Simulation summary

## α-Al2O3 in R-3c, Ga–Y defect pair (Ga(Al)–Y(Al)), charge +1, spin 1/2, about C1 symmetry, nucleus: Al with 6 O at 1.84 to 1.98 Å, 1.87 Å from the atom with the most spin
HSE06 hybrid DFT results
remark: the isotropic part lacks core polarization
isotropic hyperfine parameter a for ²⁷Al: -20.3 MHz
b(²⁷Al) = (A_∥ − A_iso)/2: 0.91 MHz

## 2H-AlN, Ru atom occupying an Al lattice site, charge 0, spin 1/2, about C1 symmetry, nucleus: Al with 4 N at 1.86 to 1.89 Å, 3.21 Å from the atom with the most spin
DD-PBE0 on HSE06 geometries results
remark: the isotropic part lacks core polarization
isotropic hyperfine parameter a for ²⁷Al: 23.7 MHz
b(²⁷Al) = (A_∥ − A_iso)/2: 1.62 MHz

## hexagonal GeO2, Al–H defect pair (Al(Ge)–H(i)), charge +1, spin 1/2, about C1 symmetry, nucleus: Al with 4 O at 1.69 to 1.82 Å, part of the defect, 1.82 Å from the atom with the most spin
HSE06 hybrid DFT results
remark: HSE06, which gave the structure, may spread the hole too far; the isotropic part lacks core polarization
isotropic hyperfine parameter a for ²⁷Al: -29.4 MHz
b(²⁷Al) = (A_∥ − A_iso)/2: 1.02 MHz

## bixbyite Y2O3, Al–Hf defect pair (Al(Y)–Hf(Y)), charge 0, spin 1/2, on the Y site with 6 O at a mean 2.28 Å and the Y site with 6 O at a mean 2.28 Å, about C1 symmetry, nucleus: Al with 4 O at 1.81 to 1.88 Å, part of the defect, 3.37 Å from the atom with the most spin
DD-PBE0 on HSE06 geometries results
remark: the isotropic part lacks core polarization
isotropic hyperfine parameter a for ²⁷Al: 13.8 MHz
b(²⁷Al) = (A_∥ − A_iso)/2: 0.40 MHz